Within PET-OMat-S (machine-learned potential), Ga3NbV4 (I4/mmm) is found to have a frequency of the lowest Γ-point optical mode (negative values denote imaginary frequencies) of 76.19 cm^-1.

elemental silicon (Si) (C2/m) was studied in DFT-PBEsol, where its frequency of the lowest Γ-point optical mode (negative values denote imaginary frequencies) equals 71.91 cm^-1.

Hg3S2Sn3Te4 (P4mm) was studied in MACE-MPA-0 (machine-learned potential), where its frequency of the lowest Γ-point optical mode (negative values denote imaginary frequencies) equals -112.5 cm^-1.

Within MACE-MPA-0 (machine-learned potential), CuTa4Ti5 (P4/mmm) is found to have a frequency of the lowest Γ-point optical mode (negative values denote imaginary frequencies) of 38.73 cm^-1.